1. BaCdO2 [P4/mmm, #123]: DFT (LDA) (remark: doubtful: the cell and its end members may not have kept one structure) enthalpy of mixing ΔH_mix from the Fm-3m end members CdO and BaO 214.2 meV/atom